First-principles data

Within r2SCAN+rVV10, a surface W atom (bonded to 10 W, and to C of the adsorbate; level with the adsorbate-free surface's top heavy atom) beside intact adsorbed imidazole on bare (110)-oriented tungsten surface (adsorption density 0.88 nm⁻²) is found to have a shortest bond length W-W of 2.69 Å, a longest bond length W-W of 3.37 Å and a bond length W-C (to the adsorbate) of 2.21 Å.